Simulation summary

When cubic TiRh2Zn (Fm-3m, #225) is calculated with r2SCAN, the E_f is -0.86 eV per atom. We ran r2SCAN+U on orthorhombic LiAlCr2V2O8 (Imm2, #44) and found that its E_f is -2.61 eV per atom. When the (10-14) surface of rhombohedral CsYTe2 (R-3m, #166) is calculated with r2SCAN+rVV10, the ionisation energy I at the semilocal level is 4.42 eV and the electron affinity (semilocal DFT) is 2.86 eV. When the (021) surface of monoclinic CaLa4O6 (C2/m, #12) is calculated with r2SCAN, the vacuum work function is 2.71 eV. We ran HSE06 on Sr3PbAl2Sb2O12 (Pn-3m) and found that its theoretical E_gap is 4.08 eV. When hexagonal BaHfN2 (P63/mmc, #194) is calculated with r2SCAN+rVV10, the E_f is -1.51 eV per atom. When cubic KSr7Al4Nb4O24 (P-43m, #215) is calculated with r2SCAN, the ρ is 5.32 g/cc, the crystal binding energy relative to isolated atoms is 6.22 eV per atom and the Fermi-level density of states is 0.307 per eV per atom. We ran r2SCAN+rVV10 on monoclinic In4SnBi2Te (Cm, #8) and found that its ρ is 8.03 g/cc, its energy relative to competing phases is 62 meV/atom, its crystal binding energy relative to isolated atoms is 2.77 eV per atom and its Fermi-level density of states is 0.40 per eV per atom. When Ta2CdC (P-3m1) is calculated with PBEsol, the B_0 is 178 GPa. We ran r2SCAN on SrZnF4 (I41/a) and found that its E_f is -3.40 eV per atom. When Nb2GaC MAX phase (P63/mmc) is calculated with r2SCAN, the shear modulus is 112 GPa and the tensile modulus is 280 GPa. When orthorhombic Cs2Sr3Ti4O11F2 (Fmm2, #42) is calculated with r2SCAN, the theoretical E_gap is 2.44 eV. We ran r2SCAN on tetragonal Sc5Ir4Si10 (P4/mbm, #127) and found that its V/N is 16.4 Å^3/atom. We ran r2SCAN on Mo2OS3 (R3m) and found that its V/N is 17.7 Å^3/atom. We ran r2SCAN+rVV10 on trigonal K4NiPtC4 (P-3m1, #164) and found that its B_0 is 43 GPa. When monoclinic Y3Ni8Ge8 (C2/m, #12) is calculated with r2SCAN, the E_f is -0.57 eV per atom. When trigonal Ni9AlSi2 (P-3m1, #164) is calculated with r2SCAN, the largest local moment is 0.21 μ_B, the saturation magnetic polarisation J_s is 0.13 T, the spin polarization ratio at the Fermi energy (absolute value) is 75 % and the min(E_non-FM) − E_FM is 7 meV per magnetic atom. We ran r2SCAN on orthorhombic Ba2Ga2O5 (Imma, #74) and found that its net spin moment is 0.00 μ_B/atom. We ran HSE06 on monoclinic Ni13Fe2O16 (C2/m, #12) and found that its net spin moment is 0.26 μ_B/atom. We ran r2SCAN+rVV10 on rhombohedral KScTeSe (R3m, #160) (elements: metals) and found that its lowest antisite pair formation energy is 3.08 eV. When orthorhombic In2GaAlP4 (P2221, #17) is calculated with HSE06, the theoretical direct gap E_g^dir is 2.30 eV. When cubic Co28Ni (I-43m, #217) is calculated with r2SCAN, the shear modulus is 70 GPa and the tensile modulus is 189 GPa. When tetragonal Sc8RhTi31N40 (P4/m, #83) is calculated with r2SCAN, the B_0 is 274 GPa. We ran r2SCAN+U on rhombohedral Mg8FeMo15O32 (R-3m, #166) and found that its net spin moment is 0.04 μ_B/atom.